Calculated properties

monoclinic Co1 Rb3 Rh2 Se6 (C2/m) by r2SCAN+SOC → valence spin splitting 0.00 meV, valence spin splitting coefficient α 0.00 eV Å, conduction spin splitting 0.00 meV, conduction spin splitting coefficient α 0.00 eV Å